Computed values

formula  space group  case  functional  remark  result
Sr2O(CN2)  R-3m  Cl on O's site, in the growth that favours it most  r2SCAN with HSE06 band edges  further charges may be stable  E_f(q = +1, E_F = E_VBM) -2.41 eV
WAl4  Cm  (021) surface, ending in Al over Al and Al  r²SCAN  -  E_vac − E_F 4.32 eV
Sr2Ge3O8  C2/m  N on O's site, site 4i at 0.09 0 0.4  r2SCAN with HSE06 band edges  -  no. of unpaired electrons for defect charge +1 0.00; no. of unpaired electrons for defect charge 0 1; no. of unpaired electrons for defect charge -1 0.00
orthorhombic C14H10N6S4Zn  P21212, #18  vacant nitrogen site, site 4c at 0.11 0.05 0.4  DD-RSH-CAM  further charges may be stable  (+1/0) defect level above the top of the valence band 2.79 eV; (+1/0) defect level below the bottom of the conduction band 1.46 eV
hexagonal Ga3Ti2Zr3  P63/mcm, #193  (0001) face, a half-occupied layer of Ti termination above Zr3Ga3  r²SCAN  -  outward displacement of the outermost Ti atoms relative to the slab centre -0.20 Å
rhombohedral NiFe3  R-3m, #166  (10-11) face, a half-occupied layer of FeNi termination above 2 Fe  r²SCAN  -  outward displacement of the outermost Fe atoms relative to the slab centre -0.08 Å; outward displacement of the outermost Ni atoms relative to the slab centre -0.26 Å
hexagonal Nb3Se4  P63/m, #176  (11-20) face, a half-occupied layer of Se termination above Nb  r²SCAN  -  E_vac − E_F 4.74 eV
Sr2Ge2Se5  P21/c  Sb on Se's site, site 4e at 0.1 0.09 0.94, in the growth that favours it most  r2SCAN+rVV10 with HSE06 band edges  -  E_f(q = +1, E_F = E_VBM) 0.22 eV; E_f(q = 0, E_F = E_VBM) 1.36 eV; E_f(q = -1, E_F = E_VBM) 2.56 eV
rhombohedral BaCa6O17P4  R-3m, #166  (01-12) face, BaO termination above 2 O, from the bulk band edges  HSE06  -  E_vac − E_VBM 5.46 eV
Heusler InPd2Sc  -  (111) face, a half-occupied layer of In termination above Pd  r²SCAN  -  average surface stress (f_xx + f_yy)/2 (positive in tension) 1.0 N/m
bulk Janus 2H-MoSeS  -  nitrogen on the selenium site, in the growth that favours it most  r2SCAN+rVV10 with HSE06 band edges  -  formation energy ΔE_f with the Fermi level at the center of the bandgap 1.05 eV
stannite-type SnCoCu2Se4  -  (112) face, 0.5 Se (out of 3 Se) termination above Cu2CoSn, from the bulk band edges  r²SCAN  -  E_vac − E_VBM 4.85 eV